Computed values

Compound & Method & Remark & Dissociation energy D_0 [eV] \\
\hline
the gas-phase dissociation Co(CO)(NO)(PF3)⁻ → Co(CO)(PF3) + NO⁻ & ωB97M-V//ωB97X-D3(BJ) & not checked against measurements; the double hybrid and the other functionals disagree; spin-contaminated & 3.37 \\